With transition-state theory on optB88-vdW//r2SCAN+rVV10 (no better than guessing on published processes), we obtain for the initial uptake of tetrakis(dimethylamido)hafnium with no inhibitor on bare W(110) versus GaN(0001), with OH on three in four of the top Ga atoms and H2O on the rest (precursor pressure of 10 Pa) (remark: r2SCAN+rVV10 missed its lab check on sticking probabilities; first steps on ideal surfaces, not a film's selectivity; the slab has a lower form; this approach missed its lab check on selectivity; uptake on GaN may be too low; uptake on W(110) may be too high) a log10 of the uptake rate on W(110) over that on GaN (150 °C) of 0.5, a log10 of the uptake rate on W(110) over that on GaN (250 °C) of 2.2 and a log10 of the uptake rate on W(110) over that on GaN (350 °C) of 3.5.